First-principles data

La₂RhIn (space group Cmcm); r2SCAN; σ_abs/V for a small spherical nanoparticle in water at λ = 400–700 nm 17 μm²/μm³; σ_abs/V for a small spherical nanoparticle in water at λ = 700–1350 nm 7.2 μm²/μm³